Calculated properties

At the LDA level, an antiparallel bilayer of PtS2 in AbC AcB stacking (under a vertical pressure of 1 GPa, sites lettered from the bottom, anions in capitals) (remark: not checked against measurements) shows a VBM relative to the vacuum level above of -5.727 eV and a CB edge position vs. top vacuum level of -4.868 eV.